Computed values

Crystal & Space group & System & Functional & Result \\
\hline
W2Co5Ir5 & Pmma, #51 & 2/2 superlattice & r²SCAN & net magnetic moment μ 0.55 μB/atom \\
MoWFe2Pt4 & P4/mmm, #123 & 1/1 superlattice & LDA & DOS within ~0.4 eV of EF 0.749 states/eV per atom; spin polarization ratio near the Fermi energy -25.49 %; modulus of rigidity (Hill average) 149.2 GPa; aggregate Young's modulus Y (VRH) 380.6 GPa; elastic stiffness constant C11 560.2 GPa; elastic stiffness constant C12 97.44 GPa \\
SrCuO2 & Cmcm, #63 & - & WC & DOS within ~0.4 eV of EF 0.178 states/eV per atom \\
TiGeO4 & Cmmm, #65 & 1/1 superlattice & AM05 & E_onset (α = 10 μm⁻¹) 3.117 eV; optical reflectance for 589 nm light 21.90 %; refractive index at 589 nm 2.755; Im(ñ) at 589 nm 0.097; refractive index at 193 nm 2.303; Im(ñ) at 193 nm 1.173 \\